First-principles data

According to rMGGAC, an atomically thin sheet of hexagonal BN (1 ML) has a valence band maximum below the vacuum level of 6.17 eV.
According to HISS, the (010) surface of CdHg4SeTe4 (Imm2) (9.1 Å film) has a valence band maximum below the vacuum level of 5.71 eV.